Simulation summary

[r2SCAN+rVV10 with HSE06 band edges] Re(0001) on HfSiO4(101) (zircon structure): Schottky barrier Φn = 3.50 eV
[r2SCAN+rVV10] cubic SrF₂ (111) on top of cubic RuAl (111) (remark: this method missed its lab check): out-of-plane static permittivity of the film's bulk crystal = 6.49, surface-normal component of the film material's bulk electronic dielectric tensor = 2.18
[r2SCAN+rVV10] Ag(111) on Al2O3(01−12) (corundum structure) (remark: this method failed a lab check: a work of adhesion's change between two substrates): interface separation energy = 0.86 J m⁻², adhesion work (no more than twice the surface energy of the metal) = 0.86 J m⁻², wetting angle θ = 108 degrees [observed: Ag on Al2O3: work of adhesion = 0.325 J/m² (liquid metal, sessile drop)]
[r2SCAN+rVV10 with HSE06 band edges] P4/mmm NbRu(111) on Cmc21 HfGeTe4(010) (remark: this method failed a lab check: a barrier's change between two metals on one substrate): Schottky barrier Φn = 0.31 eV, Schottky barrier Φp = 0.35 eV
[r2SCAN with HSE06 band edges] WB2 on GaN(0001) (remark: this method failed its lab check): Schottky barrier Φn = 1.24 eV, Schottky barrier Φp = 1.91 eV
[a dielectric-dependent hybrid + SOC] junction between Y₀.₅Bi₀.₅Al₀.₂₅In₀.₇₅O₃ and BaₓSr₁₋ₓTiO₃ (x = 0.5), coherently strained to (001)-oriented Ba₀.₅Sr₀.₅TiO₃: band offset VBM(Y₀.₅Bi₀.₅Al₀.₂₅In₀.₇₅O₃) − VBM(Ba₀.₅Sr₀.₅TiO₃) = 0.609 eV, calculated Eg(Y₀.₅Bi₀.₅Al₀.₂₅In₀.₇₅O₃) = 4.095 eV, calculated Eg(Ba₀.₅Sr₀.₅TiO₃) = 3.286 eV
[DFT-r2SCAN] crystalline Hf₃V–HfO₂ interface (remark: a learned potential made the glass): workfunction of the detached gate metal = 3.905 eV, W_sep (unrelaxed) = 4.164 J m⁻²
[r2SCAN+rVV10] hexagonal Ti₂AlC (0001) on top of α-Ti₃AlC₂ (0001): work of separation per unit area = 4.70 J m⁻², minimum atom–atom distance between film and substrate = 2.86 angstrom, contact potential = 0.44 eV
[HSE06 + SOC] junction between Cd₀.₅Mg₀.₅S₀.₆₈₇₅Te₀.₃₁₂₅ and InP, coherently strained to (110)-oriented InP: band offset VBM(Cd₀.₅Mg₀.₅S₀.₆₈₇₅Te₀.₃₁₂₅) − VBM(InP) = -0.289 eV, calculated Eg(Cd₀.₅Mg₀.₅S₀.₆₈₇₅Te₀.₃₁₂₅) = 1.953 eV, calculated Eg(InP) = 1.384 eV
[r2SCAN with HSE06 band edges] crystalline IrOs on amorphous Al2O3 with 4.5 O/nm² between them (remark: a learned potential made the glass; doubtful): Schottky barrier Φp = 2.879 eV
[r2SCAN+rVV10] hexagonal V₂AlC (0001) on top of cubic AlAs (110): minimum atom–atom distance between film and substrate = 2.36 angstrom, interface dipole potential step ΔV = 0.64 eV
[r2SCAN+rVV10] Cm ScAl3N4(010) on Fm-3m Al(111) (remark: an idealized interface; this method failed its lab check): static (relaxed-ion) inverse interfacial capacitance = -0.2 m²/F, additional equivalent oxide thickness (EOT) including ionic relaxation = -0.1 angstrom
[r2SCAN+rVV10 with HSE06 band edges] tetragonal AlInAs₂ (100) [zincblende (110)] contacted by C15 NdMg₂ (100) (remark: this method failed a lab check: a barrier's change between two metals on one substrate; 4f levels left out): Schottky barrier Φn = 0.47 eV, Schottky barrier Φp = 0.93 eV
[DFT-HSE06] Ti(0001)/4H-SiC(0001) contact with B substituted for Si at the interface, 3.05×10¹⁴ cm⁻² (remark: the reference site may not be converged; a lone dopant may differ; an idealized interface; the same calculation in r2SCAN failed its lab check on Si and Ge): segregation energy referenced to the 4H-SiC interior (negative favours the interface) = -2.33 eV
[r2SCAN+rVV10] orthorhombic LaYO₃ (100) on top of half-Heusler LiAlSi (110): work of separation per unit area = 1.74 J m⁻², minimum atom–atom distance between film and substrate = 1.85 angstrom, interface dipole potential step ΔV = -1.23 eV
[DFT-r2SCAN] HfTi–HfO₂ interface (remark: a learned potential made the glass): workfunction of the detached gate metal = 3.572 eV, W_sep (unrelaxed) = 4.142 J m⁻²